{"compound": "InGa2Al2As5", "space_group": "I-4m2", "system": "+3% uniaxial strain along [110]", "method": "hybrid DFT (HSE06)", "average Poisson strain [%]": -0.907}
{"compound": "ScHfNO2", "space_group": "I2_12_12_1", "method": "DFT-LDA", "calculated Eg [eV]": 2.11}